1. Pca2_1 Hf0.5Zr0.5O2 (110) slab in vacuum (8 cation layers), polar axis: c, ordering: alternate Hf/Zr planes, surface substitution: O → 2 F, count on each face: 2 per 37 Å² cell: r²SCAN+rVV10 (remark: not checked against measurements) average bond length d_avg of surface O coordinated to 3 metal atoms 2.08 Å, mean net Bader charge of surface O coordinated to 3 metal atoms -1.31 e